We ran DFT-r2SCAN on TaNb2Mo5 (I4/mmm, #139) and found that its resistivity times mean free path along worst axis is 8.51 ×10⁻¹⁶ Ω m².